At the rev-vdW-DF2 level, the band of the symmetric N-H stretch of NH2 bonded to two Mo (one mode per cell) at the reacting site before the step NH2* → NH* + H* (earlier: NH2 is adsorbed alone) on clean Mo(110) (cell area 1.1 nm²) shows a mean bond distance of the stretching bonds of 1.026 Å.
According to DFT-PBEsol, the band of the symmetric N-H stretch of NH2 bonded to Hf (2 modes per cell) at the reacting site after the step N-H* + N-Hf(NH2)3* → (N)2Hf(NH2)2* + NH3 (earlier: HfCl4 binds at N-H and loses Cl as HCl, then NH3 replaces the grafted group's Cl with NH2, releasing HCl (three times)) on (NH2 + H)/AlN(10-10) at full coverage (one NH2 atop each surface Al, one H atop each surface N) (cell area 0.9 nm²) (remark: the product may have lower forms) has a mean bond distance of the stretching bonds of 1.024 Å.
According to DFT-PBEsol, the band of the C-C stretch of CH3 bonded to C (mixed with the N-C stretch of CH2 bonded to C and N; the lower in wavenumber of 2 such; one mode per cell) at the reacting site after the step O-H* + (O)2Hf(NEtMe)2* → (O)3Hf(NEtMe)* + HNEtMe (earlier: Hf(NEtMe)4 binds at O-H and loses NEtMe as HNEtMe, then the grafted group loses NEtMe as HNEtMe to another O-H) on amorphous SiO2 with 4.1 OH/nm² (cell area 1.5 nm²) (remark: one small patch, and a learned potential made the glass; the product may have lower forms) has a mean bond distance of the stretching bonds of 1.521 Å.
At the DFT-PBEsol level, the band of the O-H stretch of OH bonded to Hf and two Zr (one mode per cell) at the reacting site after the step O-HfCl3* + H2O → O-HfCl2(OH)* + HCl (earlier: HfCl4 binds at O-H and loses Cl as HCl) on hydroxylated monoclinic ZrO2(-111), with 4.5 bridging OH per nm² (1.3 nm² cell) (remark: the product may have lower forms) shows a mean bond distance of the stretching bonds of 0.977 Å.
At the r²SCAN+rVV10 level, the band of the symmetric Si-C stretch of CH3 bonded to Si (one mode per cell) at the reacting site after the step SiMe3(NMe2) → SiMe3* + NMe2* on bare GaAs(110) surface (cell area 1.4 nm²) (remark: the product may have lower forms) shows a mean bond distance of the stretching bonds of 1.866 Å and a Cartesian force constant of the bonded pair projected onto the bond axis of 14.6 eV/Å².
According to rev-vdW-DF2, the band of the Hf-O stretch of OH bonded to two Hf (the lower in wavenumber of 2 such; one mode per cell) at the reacting site before the step O-H* + O-HfCl3* → (O)2HfCl2* + HCl (earlier: HfCl4 binds at O-H and loses Cl as HCl) on hydroxylated m-HfO2(-111) with 2.3 terminal and 2.3 bridging OH groups per nm² (cell area 1.3 nm²) has a mean bond distance of the stretching bonds of 2.159 Å.
According to rev-vdW-DF2, the band of the S-H stretch of hydrogen-bonded SH2 bonded to Zn (the higher in wavenumber of 2 such; one mode per cell) on zincblende ZnS(110) surface with one H2S adsorbed per surface Zn atom and 1/3 of the molecules dissociated to SH + H (cell area 1.2 nm²) has a mean bond distance of the stretching bonds of 1.390 Å.
According to r²SCAN+rVV10, the band of the Si-N stretch of NH2 bonded to Si (mixed with the wag of NH2 bonded to Si; the lower in wavenumber of 2 such; one mode per cell) at the reacting site before the step N-H* + SiMe3(NMe2) → N-SiMe3* + HNMe2 on NH2/NH-terminated amorphous Si3N4 (4.3 NH2/nm², 4.3 NH/nm²) (cell area 1.2 nm²) (remark: one small patch, and a learned potential made the glass) has a mean bond distance of the stretching bonds of 1.737 Å, a Cartesian force constant of the bonded pair projected onto the bond axis of 18.9 eV/Å² and a contrib. of named motion to band of 49 %.
At the rev-vdW-DF2 level, the band of the O-H stretch of OH bonded to three La (the lower in wavenumber of 2 such; one mode per cell) at the reacting site before the step O-H* + O-HfCl3* → (O)2HfCl2* + HCl (earlier: HfCl4 binds at O-H and loses Cl as HCl) on La2O3(0001) (hexagonal, hydroxylated, 10.0 OH/nm²) (cell area 1.2 nm²) (remark: one of several forms of this termination) shows a mean bond distance of the stretching bonds of 0.975 Å.
At the rev-vdW-DF2 level, the band of the W-Cl stretch of Cl bonded to Ru and W (one mode per cell) at the reacting site after the step WCl4* → WCl3* + Cl* (earlier: WCl5 dissociates at its bond to Cl) on clean Ru(0001) (cell area 1.0 nm²) (remark: the product may have lower forms) shows a mean bond distance of the stretching bonds of 2.341 Å.
According to r²SCAN+rVV10, the band of the Mo-Cl stretch of Cl bonded to two Co and Mo (one mode per cell) at the reacting site after the step MoCl5 → MoCl4* + Cl* on clean Co(0001) (cell area 0.8 nm²) (remark: the product may have lower forms) has a mean bond distance of the stretching bonds of 2.413 Å, a Cartesian force constant of the bonded pair projected onto the bond axis of 6.4 eV/Å² and a contrib. of named motion to band of 63 %.
According to DFT-PBEsol, the band of the C-O stretch of CO bonded to three Cu (one mode per cell) at the reacting site after the step Mo(CO)6 → Mo(CO)5* + CO* on clean Cu(111) (cell area 0.9 nm²) (remark: the product may have lower forms) has a mean bond distance of the stretching bonds of 1.174 Å.
At the DFT-PBEsol level, the band of the Si-Cl stretch of Cl bonded to Si (mixed with the motion of the slab's own bonds; one mode per cell) at the reacting site before the step Cl* + H* → HCl(g) (at an adatom and the nearest rest atom (Si-Cl and Ge-H)) on otherwise clean Si(111)-2×2 with adatoms (cell area 1.5 nm²) shows a mean bond distance of the stretching bonds of 2.078 Å.
At the rev-vdW-DF2 level, the band of the O-H stretch of OH bonded to Ga and In (2 modes per cell) at the reacting site before the step O-H* + O-AlCl2* → (O)2AlCl* + HCl (earlier: AlCl3 monomer binds at O-H and loses Cl as HCl) on amorphous InGaZnO4 with 6.9 OH per nm² (1.2 nm² cell) (remark: one small patch, and a learned potential made the glass; other bonds also changed, which the equation doesn't show) shows a mean bond distance of the stretching bonds of 0.977 Å.
According to rev-vdW-DF2, the band of the C-C stretch of CH bonded to two C and Ru (mixed with the bend of CH bonded to two C and Ru; C-C stretch of CH2 bonded to two C; the highest in wavenumber of 4 such; one mode per cell) at the reacting site after the step Ru(EtCp)2 → C14H17Ru* + H* (Ru(EtCp)2 dissociates at a C-H bond of an ethyl's CH3) on Ir(111) with fcc-site O at one-quarter-monolayer coverage in a (2×2) arrangement (cell area 1.0 nm²) (remark: the product may have lower forms) has a mean bond distance of the stretching bonds of 1.438 Å.
At the DFT-PBEsol level, the band of the antisymmetric Hf-Cl stretch of Cl bonded to Hf (mixed with the skeletal bend at Ga bonded to four N; one mode per cell) at the reacting site after the step N-H* + HfCl4 → N-HfCl3* + HCl on (NH2 + H)/GaN(10-10) at full coverage (one NH2 atop each surface Ga, one H atop each surface N) (cell area 1.0 nm²) (remark: the product may have lower forms) shows a mean bond distance of the stretching bonds of 2.442 Å.
According to r²SCAN+rVV10, the band of the antisymmetric C-H stretch of CH3 bonded to N (the higher in wavenumber of 2 such; 2 modes per cell) at the reacting site before the step O-H* + O-SiMe2(NMe2)* → (O)2SiMe2* + HNMe2 (earlier: SiMe2(NMe2)2 binds at O-H and loses NMe2 as HNMe2) on OH-terminated α-Al2O3(0001) with 15.3 bridging OH nm⁻² (cell area 1.4 nm²) has a mean bond distance of the stretching bonds of 1.092 Å and a Cartesian force constant of the bonded pair projected onto the bond axis of 30.1 eV/Å².
According to DFT-PBEsol, the band of the C-C stretch of CH bonded to two C and W (the 2nd highest in wavenumber of 3 such; one mode per cell) at the reacting site after the step aniline → NHPh* + H* (aniline dissociates at a bond to H) on clean W(110) (cell area 1.1 nm²) (remark: the product may have lower forms) has a mean bond distance of the stretching bonds of 1.467 Å.
At the rev-vdW-DF2 level, the band of the As-Si stretch of Si bonded to As and three C (one mode per cell) at the reacting site after the step SiMe3(NMe2) → SiMe3* + NMe2* on bare InAs(110) (1.6 nm² cell) (remark: the product may have lower forms) shows a mean bond distance of the stretching bonds of 2.387 Å.
At the r²SCAN+rVV10 level, the band of the Mo-O stretch of O bonded to Mo (mixed with the bend of OH bonded to Si; one mode per cell) at the reacting site after the step O-H* + MoO2Cl2 → O-MoO2Cl* + HCl on 4H-SiC(0001) passivated with one OH group per surface silicon (cell area 1.0 nm²) (remark: an idealized termination; the product may have lower forms) shows a mean bond distance of the stretching bonds of 1.690 Å, a Cartesian force constant of the bonded pair projected onto the bond axis of 47.3 eV/Å² and a contrib. of named motion to band of 42 %.
At the r²SCAN+rVV10 level, the band of the antisymmetric N-H stretch of NH2 bonded to two Rh (2 modes per cell) at the reacting site after the step N2H4 → NH2* + NH2* (N2H4 dissociates at its N-N bond) on clean Rh(111) (cell area 1.0 nm²) (remark: the product may have lower forms) shows a mean bond distance of the stretching bonds of 1.017 Å and a Cartesian force constant of the bonded pair projected onto the bond axis of 39.6 eV/Å².